First-principles data

r2SCAN+U+rVV10 predicts that TiBr2 (#186) has an ab-plane effective electron mass of 3.0 m₀ and an effective electron mass in the c direction of 20 m₀.

r2SCAN+rVV10 gives Cs3Sc2As3 (#11) an effective mass of electrons along the crystallographic b axis of 1.0 m₀ and an effective mass of electrons at an angle of 2° to the crystallographic a axis of 2.6 m₀.